DFT results

Q: What does r2SCAN+U give for Cr2VO6 (P42/mnm)?
A: The calculated energy gap for the semiconducting spin direction is 1.96 eV.

Task: estimate the r2SCAN+U result for Ca3PuTi4O12 (Pm).
Answer: calculated energy gap for the semiconducting spin direction 3.57 eV

Q: What does DFT (r2SCAN) give for RbFeUS3 (Cmcm)?
A: The calculated energy gap for the semiconducting spin direction is 2.55 eV.

Q: What does DFT (r2SCAN) give for Mn2TaSi (Fm-3m)?
A: The calculated energy gap for the semiconducting spin direction is 0.83 eV.

Q: What does r2SCAN+U give for Ce4U2O11 (C2)?
A: The calculated energy gap for the semiconducting spin direction is 3.62 eV.

Q: What does r2SCAN+U give for cobalt dioxide (CoO2) (Pbcn)?
A: The calculated energy gap for the semiconducting spin direction is 2.02 eV.

Task: estimate the r2SCAN+U result for Co3In2O8 (C2/m).
Answer: calculated energy gap for the semiconducting spin direction 2.48 eV

Task: estimate the DFT (r2SCAN) result for Rb6PbF12 (R-3).
Answer: calculated energy gap for the semiconducting spin direction 3.99 eV

Q: What does r2SCAN+rVV10 give for RbCeCuCl6 (P-1)?
A: The calculated energy gap for the semiconducting spin direction is 2.61 eV.

Q: What does r2SCAN+rVV10 give for Ag2MnInSe4 (I-4)?
A: The calculated energy gap for the semiconducting spin direction is 1.70 eV.

Q: What does DFT (r2SCAN) give for NpN2 (Fm-3m)?
A: The calculated energy gap for the semiconducting spin direction is 1.01 eV.

Q: What does r2SCAN+U give for BaMo2(PO4)3 (R-3c)?
A: The calculated energy gap for the semiconducting spin direction is 4.96 eV.

Task: estimate the r2SCAN+rVV10 result for AgNb4P2S20 (C2/c).
Answer: calculated energy gap for the semiconducting spin direction 1.72 eV

Q: What does DFT (r2SCAN) give for BaAcMnS4 (Cmcm)?
A: The calculated energy gap for the semiconducting spin direction is 1.15 eV.

Q: What does r2SCAN+U give for CuCr2PuO8 (Cmmm)?
A: The calculated energy gap for the semiconducting spin direction is 2.26 eV.

Task: estimate the DFT (r2SCAN) result for K2CaAtO6 (Fm-3m).
Answer: calculated energy gap for the semiconducting spin direction 1.88 eV

Task: estimate the r2SCAN+U result for Fe3Sb(PO4)6 (R3).
Answer: calculated energy gap for the semiconducting spin direction 2.78 eV

Q: What does r2SCAN+U give for Cu3Cr2O8 (P-1)?
A: The calculated energy gap for the semiconducting spin direction is 1.86 eV.

Task: estimate the r2SCAN+U result for Sr3Ca5Mn3Fe5O24 (P1).
Answer: calculated energy gap for the semiconducting spin direction 1.32 eV

Task: estimate the r2SCAN+U result for Cs2V3MoF12 (R-3m).
Answer: calculated energy gap for the semiconducting spin direction 7.62 eV

Task: estimate the DFT (r2SCAN) result for Mn4AuS8 (F-43m).
Answer: calculated energy gap for the semiconducting spin direction 0.42 eV

Q: What does r2SCAN+rVV10 give for K2UPuS4 (P2/m)?
A: The calculated energy gap for the semiconducting spin direction is 3.33 eV.

Task: estimate the r2SCAN+U result for FrMn2F6 (Fd-3m).
Answer: calculated energy gap for the semiconducting spin direction 7.58 eV

Task: estimate the r2SCAN+U result for Mn7Sb(PO4)12 (P1).
Answer: calculated energy gap for the semiconducting spin direction 2.34 eV

Q: What does DFT (r2SCAN) give for AcB12H12 (P31c)?
A: The calculated energy gap for the semiconducting spin direction is 5.96 eV.

Task: estimate the DFT (r2SCAN) result for LuPu2O6 (Immm).
Answer: calculated energy gap for the semiconducting spin direction 2.70 eV

Task: estimate the DFT (r2SCAN) result for Tl2AcNp3O12 (R-3m).
Answer: calculated energy gap for the semiconducting spin direction 1.24 eV

Q: What does r2SCAN+U give for SrAg3Co4O12 (Im-3)?
A: The calculated energy gap for the semiconducting spin direction is 1.50 eV.

Q: What does r2SCAN+rVV10 give for EuBrCl2 (Pm)?
A: The calculated energy gap for the semiconducting spin direction is 4.64 eV.

Task: estimate the DFT (r2SCAN) result for LiEu2Fe2N3 (C2/c).
Answer: calculated energy gap for the semiconducting spin direction 0.92 eV

Task: estimate the DFT (r2SCAN) result for Na3U2PuS6 (C2/m).
Answer: calculated energy gap for the semiconducting spin direction 3.41 eV

Task: estimate the DFT (r2SCAN) result for Am4Cm6O19 (Cm).
Answer: calculated energy gap for the semiconducting spin direction 3.71 eV